Calculated properties

PbRh in contact with a-Al₂O₃ / r2SCAN with HSE06 band edges (remark: a learned potential made the glass; doubtful) / p-type Schottky barrier height: 4.133 eV
PtZn on Si(110) / r2SCAN with HSE06 band edges (remark: this method failed its lab check) / n-type Schottky barrier height: 0.60 eV / p-type Schottky barrier height: 0.52 eV